DFT results

ordered K0.5Rb0.5AlS2 in Pm by WC (remark: doubtful: the cell and its end members may not have kept one structure) -> energy of mixing from RbAlS2 and KAlS2 in the Ama2 structure 0.514 meV/atom